Calculated properties

compound & case & functional & remark & interatomic distance from the attacked P center to the leaving-group O [Å] & P(attacked)–H(attacking, from the molecule) distance [Å] & H–H separation between the attacking and transferring atoms of the molecule [Å] & distance between the leaving O and the transferred H [Å] \\
\hline
phosphosilicate glass with one P to eight Si (modelled as Si32P4O74) & reaction P-O + H2 → P-H + H-O of one molecule with one P-O bond, at one 1.55 Å bond picked as typical, with the attacked P bonded to 4 O, and the leaving O to 1 P and 1 Si at an angle of 145° to the bond, with the molecule beside it, before it reacts & r²SCAN+rVV10 & the glass is a bond-switching model & 1.55 & 3.09 & 0.75 & 2.58 \\